Computed values

formula  space group  system  theory  remark  result
Sc(TeO₃)F  Pnna  interstitial H (Hᵢ)  r2SCAN with HSE06 band edges  -  unpaired electrons (charge +1) 0.00; unpaired electrons (charge 0) 1; unpaired electrons (charge -1) 0.00
AgCuCdSiTe₄  I4̄  In dopant on a Cd site (InCd)  r2SCAN+rVV10 with HSE06 band edges  -  unpaired electrons (charge +1) 0.00; unpaired electrons (charge 0) 1; unpaired electrons (charge -1) 0.00
AlVO₄  I4̄  Si dopant on an Al site (Si_{Al})  r2SCAN with HSE06 band edges  further charges may be stable  unpaired electrons (charge +1) 0.00; unpaired electrons (charge 0) 1
tetragonal SrTiO₃  -  Ti vacancy (VTi)  r2SCAN with HSE06 band edges  further charges may be stable; By its imaginary polar vibration the perfect crystal would distort at 0 K, and these numbers are for the undistorted form  unpaired electrons (charge +2) 0.00; unpaired electrons (charge +1) 1; unpaired electrons (charge -4) 0.00
rutile TiO₂  P4₂/mnm  Au dopant on a Ti site (AuTi)  r2SCAN with HSE06 band edges  further charges may be stable  unpaired electrons (charge +1) 0.00; unpaired electrons (charge -1) 0.00; unpaired electrons (charge -2) 1; unpaired electrons (charge -3) 0.00
ScPSe₃S  P1̄  Sc self-interstitial (Scᵢ)  r2SCAN+rVV10 with HSE06 band edges  -  unpaired electrons (charge +3) 0.00; unpaired electrons (charge +2) 1; unpaired electrons (charge +1) 0.00
Ca₂Al₂Sn₂O₉  Pbcn  N dopant on an O site (NO), on the 4c site with fractional coordinates (0, 0.47, 0.25)  r2SCAN with HSE06 band edges  -  unpaired electrons (charge +1) 2; unpaired electrons (charge 0) 1; unpaired electrons (charge -1) 0.00
MgBeS₂  I4̄2d  F dopant on a S site (FS)  r2SCAN with HSE06 band edges  -  unpaired electrons (charge +1) 0.00; unpaired electrons (charge 0) 1; unpaired electrons (charge -1) 0.00
zincblende CdTe  F4̄3m  interstitial Ti (Tiᵢ)  r2SCAN+rVV10 with HSE06 band edges  further charges may be stable  unpaired electrons (charge +3) 1; unpaired electrons (charge +2) 2; unpaired electrons (charge +1) 3
AgMg₂AlTe₄  I4̄2m  vanadium dopant on a Mg site  r2SCAN+rVV10 with HSE06 band edges  further charges may be stable  unpaired electrons (charge +1) 2; unpaired electrons (charge 0) 3; unpaired electrons (charge -1) 4
titanite-type CaAlTaO₅  -  Ta vacancy (VTa)  r2SCAN with HSE06 band edges  -  unpaired electrons (charge +3) 0.00; unpaired electrons (charge +1) 0.00; unpaired electrons (charge 0) 1; unpaired electrons (charge -1) 0.00; unpaired electrons (charge -3) 0.00; unpaired electrons (charge -4) 1
CdZnS₂  Pna2₁  Zn vacancy (VZn)  r2SCAN with HSE06 band edges  -  unpaired electrons (charge +2) 0.00; unpaired electrons (charge 0) 0.00; unpaired electrons (charge -1) 1; unpaired electrons (charge -2) 0.00